Computed values

When an isolated pair of neutral Ar and Cu atoms (lowest electronic state found, spin-unrestricted) is calculated with scalar-relativistic r²SCAN, the mean-square total spin ⟨S²⟩ at a distance of 0.5 Å is 0.76, the mean-square total spin ⟨S²⟩ at a distance of 0.6 Å is 0.76, the mean-square total spin ⟨S²⟩ at a distance of 0.7 Å is 0.75, the mean-square total spin ⟨S²⟩ at a distance of 0.8 Å is 0.75, the mean-square total spin ⟨S²⟩ at a distance of 0.9 Å is 0.75 and the mean-square total spin ⟨S²⟩ at a distance of 1 Å is 0.75.

We ran HSE06-D3(BJ)//r²SCAN+rVV10 on the reaction Hf* + 2 In(CH3)3(g) → [2 In in Hf's place, with 2 CH3 adsorbed]* + Hf(CH3)4(g) at a top Hf atom (originally bonded to 6 O) on adsorbate-free m-HfO2(-111) (1.31 nm² cell) (remark: not checked against measurements) and found that its reaction energy ΔE of the surface conversion is 2.61 eV.

We ran DFT-PBEsol on the band of the O-H stretch of weakly hydrogen-bonded OH bonded to Si (2 modes per cell) at the reacting site before the step O-H* + HfCp(NMe2)3 → O-Hf(C5H5)(NMe2)2* + HNMe2 on low-cristobalite SiO2(101) (single-silanol coverage: 4.9 nm⁻²) (1.6 nm² cell) and found that its avg. bond length (stretching bonds) is 0.985 Å.

We ran CCSD(T)//ωB97X-D3(BJ) on the ionizing collision of an electron with a free InClBr molecule producing InBr + Cl⁺ + 2e (remark: not checked against measurements) and found that its thermochemical onset at 0 K is 14.73 eV.

We ran r²SCAN+rVV10 on Hf0.5Zr0.5O2 in the polar orthorhombic Pca2_1 structure with Y replacing 6.25% and Sc replacing 6.25% of the cations, charge-balanced by vacancies on 3.12% of the O sites (stress-free, one quasi-random Hf14Zr14Y2Sc2O62 cell) (remark: not checked against measurements; the polar phase is strongly distorted) and found that its calculated band-gap energy (counting any defect levels) is 4.31 eV.

We ran scalar-relativistic r²SCAN on an isolated neutral C–Cd atom pair (lowest electronic state found, positive if the Cd end is positive) and found that its dipole moment function μ(R) at R = 0.45 Å is -0.82 D, its dipole moment function μ(R) at R = 0.5 Å is -3.96 D, its dipole moment function μ(R) at R = 0.6 Å is -2.38 D, its dipole moment function μ(R) at R = 0.7 Å is -2.08 D, its dipole moment function μ(R) at R = 0.8 Å is -1.76 D and its dipole moment function μ(R) at R = 0.9 Å is -1.29 D.

When an O atom (bonded to 2 In and 2 Zn; 3.09 Å from the defect) at an O vacancy (charge +2; the missing O was bonded to 3 In and 2 Zn; nearest metals In at 2.5 Å, In at 2.5 Å, Zn at 2.5 Å, In at 2.6 Å and Zn at 2.7 Å) in In-Zn-O in the amorphous phase (In:Zn at. ratio 1:5) is calculated with DFT-r2SCAN (remark: such values missed their lab check; a learned potential made the glass), the ¹⁷O quadrupole coupling constant (C_Q) is 2.47 MHz and the EFG asymmetry parameter η is 0.80.

We ran r²SCAN+rVV10 on the reaction O-H* + HfCl4 → O-HfCl3* + HCl (first ligand exchange) on GaAs(110) fully covered by OH on the top Ga sites and H on the top As sites, one per site (1.35 nm² cell) and found that its Hf-O bond length of the newly formed bond in the product is 1.89 Å.

When the aqueous-phase reaction of HF with Si(SiH3)2(OH)-SiH3 (Si cluster model) that breaks the Si-Si bond (1 further explicit water, etchant at 1 mol/L, associative path) is calculated with LC-ωPBE-D3(BJ)/SMD//B3LYP-D4 (remark: this method missed its lab check; the change with temperature is unreliable; a lower path may exist), the log10 of the pseudo-first-order Eyring rate constant per bond in s⁻¹ at 80 °C and 1 mol/L etchant is -12.5.

We ran PBE0-D3(BJ)//ωB97X-D3(BJ) on the reactant complex of the gas-phase abstraction Rh(Me-amd)(CO)2 + H → Rh(CH3NC(CH2)NCH3)(CO)2 + H2 (doublet; Me-amd: N,N'-dimethylacetamidinate) (remark: not checked against measurements) and found that its H − H(separated reactants) at 298 K is -107.3 kJ/mol.

When an In atom (bonded to 5 O; 2.67 Å from the defect) at interstitial H (charge +1; as a hydroxyl; nearest metals Ga at 2.4 Å, In at 2.7 Å, In at 2.7 Å, Ga at 3.0 Å and Zn at 3.3 Å) in a-In–Ga–Zn–O with cation ratio In:Ga:Zn = 1:3:2 is calculated with DFT-r2SCAN (remark: such values missed their lab check, which had only other elements; a learned potential made the glass; the sign means little, as η is near 1), the ¹¹⁵In NQCC (C_Q) is -171 MHz and the EFG asymmetry parameter η is 0.91.

We ran r²SCAN+rVV10 on polar orthorhombic (Pca21) ZrO2 with Sr on 3.12% of the cation sites and compensating vacancies on 1.56% of the O sites ((001) film at +3% biaxial strain, one quasi-random Zr31SrO63 cell, uniform polarization reversal with oxygen crossing the cation planes, through Pbcm) (remark: this method missed its lab check; real films switch at far lower fields) and found that its homogeneous-switching coercive field from the path's steepest slope, forward is 14.1 MV/cm and its intrinsic coercive field from the maximum slope of the switching path, backward is 14.0 MV/cm.